Calculated properties

Crystal	Case	Theory	Remark	ΔE = E_final − E_initial [eV]
a Ga dangling bond (backed by three N) near the interface of SiO2 on the polar faces of Al0.25Ga0.75N	0.6 Å into the Al0.25Ga0.75N from interface 1, the metal face, (0001), of Al0.25Ga0.75N against SiO2, total charge 0, reaction: among the atoms of Ga• + H2O, a step that breaks Ga-O and O-H and forms Al-O, Ga-H, Ga-O and Ga-O	LC-ωPBE	one path at one site in one model; an end point may not be fully relaxed; may include a change elsewhere in the stack; the end is hardly a minimum; the reactants have a lower arrangement; the products have a lower arrangement; not checked against measurements	1.94
an O vacancy near the interface of La-doped HfO2/SiO2 on Si(001)	1.8 Å into the amorphous HfO2 from interface 2, the first interface of SiO2 with HfO2, total charge 0, reaction: among the atoms of the O vacancy + H2, a step that breaks La-H, Hf-H and Hf-H and forms La-H, Hf-H and Hf-H	DFT-HSE06	one path at one site in one model; not checked against measurements	0.00